DFT results

| Crystal | Space group | Functional | Remark | Total energy minus that of the C2 configuration in which 38% of pairs are unlike [meV atom⁻¹] |
|---|---|---|---|---|
| Hg₃STe₂ | P1, No. 1 | MACE-MPA-0 (machine-learned potential) | doubtful: a label or description may not fit the structure that was computed | -1.940 |